Computed values

HSE06 run on β-Ge3N4 (P63/m), (0001) surface, 6.2 Å film finished: ionization potential (IP) = 7.0 eV
LDA run on WHfO4(001) surface (P21/c, #14), 7.7 Å film finished: ionization potential (IP) = 4.4 eV
r2SCAN+rVV10 run on TiSi3C4(11-20) surface (P3m1, #156), 7.8 Å film finished: ionization potential (IP) = 4.9 eV
PBE run on scheelite NbLaO4(001) surface, 8.8 Å film finished: ionization potential (IP) = 6.9 eV